DFT results

When NbMn2 in P63/mmc is calculated with r²SCAN+rVV10, the magnetic moment is 0.0 Bohr magnetons per atom.
When BiScIrO6 in P-6c2 is calculated with r²SCAN+rVV10 (remark: the magnetic order is undecided), the magnetic moment is 0.0 Bohr magnetons per atom.
When monoclinic MgCrS₂ in C2/c, no. 15 is calculated with r²SCAN, the magnetic moment is 0.0 Bohr magnetons per atom.
When monoclinic Ni₄AlSi₃ in Pm, no. 6 is calculated with r²SCAN, the magnetic moment is 0.0 Bohr magnetons per atom.
When Ba2CuCoN2 in Pbcm is calculated with r²SCAN, the magnetic moment is 0.0 Bohr magnetons per atom.
We ran r²SCAN on orthorhombic Pa₂Se₃ in Pnma, no. 62 and found that its magnetic moment is 0.0 Bohr magnetons per atom.
We ran r²SCAN on orthorhombic PtAl₄Ge₅ in Pmma, no. 51 and found that its magnetic moment is 0.0 Bohr magnetons per atom.
We ran r²SCAN on trigonal Y₄CoSi₂ in P3̄, no. 147 (remark: the magnetic order is undecided) and found that its magnetic moment is 0.0 Bohr magnetons per atom.
When triclinic Ti₂SiO₆ in P1̄, no. 2 is calculated with r²SCAN+rVV10, the magnetic moment is 0.0 Bohr magnetons per atom.
We ran r²SCAN+U on tetragonal Cu₃Co₉O₁₆ in P4̄, no. 81 and found that its magnetic moment is 0.1 Bohr magnetons per atom.
We ran r²SCAN+U on rhombohedral CuFeRh₂O₅ in R3m, no. 160 and found that its magnetic moment is 0.0 Bohr magnetons per atom.
We ran r²SCAN+rVV10 on rhombohedral Sn₂SiO₄ in R3̄, no. 148 and found that its magnetic moment is 0.0 Bohr magnetons per atom.